## Na2CoAlO4 in C2/m, V_Co⁰, supercell size: 32 atoms, reference: pure elements
revPBE results
remark: doubtful: it includes the strain energy of another functional's geometry
defect formation energy: 3.54 eV

## FeCoB in Fmmm, (110) surface plane, 3.6 Å slab
GGA-PBEsol results
surface energy per unit area: 2.96 J m⁻²

## rock-salt PbTe in Fm-3m, (001) surface, 16.1 Å film
PW91 results
calculated band-gap energy: 0.81 eV
observed: bulk PbTe (Fm-3m): band gap 0.3 eV (298 K)

## beta-MgCl2, freestanding sheet, 2-layer-thick film
rVV10 results
electron affinity χ: 2.68 eV

## Mn2PdNi in P4/mmm, (110) surface plane, 8.1 Å slab
GGA-PBEsol results
work function Φ: 4.63 eV

## PdAs2 in Pa-3, Pd_i⁰, supercell of 24 atoms, under arsenic-rich conditions
GGA-PBE results
defect formation energy: 2.85 eV

## Hf2CSn MAX phase, In_Sn, substitution level 1/8
PET-MAD-S 1.6 (machine-learned potential) results
substitution energy E_sub: 0.07 eV

## Ga4P3N in P-43m
DFT-LDA results
volume per atom: 17.4 Å³ per atom

## CuCrSe2 in R3m, (11-20) surface plane, 3.7 Å slab
vdW-DF2 results
remark: doubtful: it includes the strain energy of another functional's geometry
surface energy per unit area: 0.29 J m⁻²

## Cs2Te in Pnma, (001) surface plane, 17.1 Å slab
GGA-PBEsol results
surface energy per unit area: 0.18 J m⁻²

## SnGeO4 in Pnc2, neutral O vacancy (next to 1 Ge and 2 Sn), 24-atom cell
HSE06 hybrid DFT results
calculated widest gap in the density of states around EF: 2.324 eV
calculated energy separation between the highest filled and lowest empty states: 2.324 eV

## Ru2GaP in P21
GGA-PBE results
wavenumber of the lowest-lying optical phonon at the Brillouin zone centre (negative if imaginary): 128.2 cm-1

## TiMoN in P3m1, Ti_Mo⁰, supercell size: 27 atoms
DFT-LDA results
DOS within ~0.4 eV of EF: 0.476 states/eV per atom

## MgFeB4 in P6/mmm, (11-20) surface plane, 6.0 Å slab
GGA-PBE results
magnetic moment per atom: 0.11 μB per atom

## Ga3Al3P2As4 in Cm
GGA-PBE results
cell length a: 13.27 Å
lattice parameter b: 4.004 Å
lattice constant c: 11.32 Å
lattice angle β of the conventional cell: 115.2 deg

## CuNiTe2 in P-3m1
GGA-PBE results
ΔEf: -0.10 eV/atom